Simulation summary

Task: estimate the HSE06 on r2SCAN+rVV10 geometries result for Zr(Hf) substitutional point defect at the 180° domain wall with (110) wall plane in FE orthorhombic Pca2_1 Hf0.5Zr0.5O2 (with the tetragonal pattern reversed and the polar layers in register, cations ordered in planes that alternate along c, charge 0, defect at (0.5, 0.5, 0) of the non-polar parent's cell, one defect per 74 Å² of wall, wall moving with oxygen crossing the cation plane) (remark: not checked against measurements; depends on the cell's width).
Answer: barrier for the wall to step through the defect (easier direction) 0.271 eV, barrier for the wall to step through the defect (harder direction) 0.297 eV, highest overall climb for the wall to pass the defect (easier direction) 0.303 eV, highest overall climb for the wall to pass the defect (harder direction) 0.305 eV and barrier for the same area of wall without the defect 0.283 eV